First-principles data

At the r2SCAN meta-GGA level, MoSi2-type Au2Al [I4/mmm] shows a D(E) averaged from about 0.2 eV below to about 0.2 eV above E_F of 0.222 states/eV per atom and an average band velocity magnitude at E_F of 12.31 10⁵ m/s.
According to HSEsol, Al4AsS3 [I4/mmm] (+3.6% uniaxial strain along [001]) has a D(E) averaged from about 0.2 eV below to about 0.2 eV above E_F of 0.278 states/eV per atom, a strain energy per atom of 7.720 meV atom⁻¹ and a σ (uniaxial, tension positive) of 3.517 GPa.
According to HSE06 hybrid DFT, CuInSn intermetallic [P2/m, monoclinic] (in the unit cell of AgInSn) has a D(E) averaged from about 0.2 eV below to about 0.2 eV above E_F of 0.386 states/eV per atom.
At the r²SCAN+rVV10 level, NiZnTe [P4/nmm] shows a D(E) averaged from about 0.2 eV below to about 0.2 eV above E_F of 0.193 states/eV per atom.
According to GGA-PBEsol, Co5Al4Si [P4/mmm] has a D(E) averaged from about 0.2 eV below to about 0.2 eV above E_F of 0.546 states/eV per atom, a spin polarization P close to the Fermi level of 20.36 % and a largest single-site spin moment (m_max) of 0.462 Bohr magnetons.
At the TM level, Ti2MnB2 (titanium manganese boride) [Cmmm, orthorhombic] shows a D(E) averaged from about 0.2 eV below to about 0.2 eV above E_F of 0.448 states/eV per atom.
At the vdW-DF-cx level, BaCaZnCd intermetallic [F-43m, cubic] shows a D(E) averaged from about 0.2 eV below to about 0.2 eV above E_F of 0.781 states/eV per atom and an average band velocity magnitude at E_F of 4.044 10⁵ m/s.
At the r²SCAN+D3(BJ) level, Pt4Cu intermetallic [I4/m, tetragonal] shows a D(E) averaged from about 0.2 eV below to about 0.2 eV above E_F of 1.151 states/eV per atom.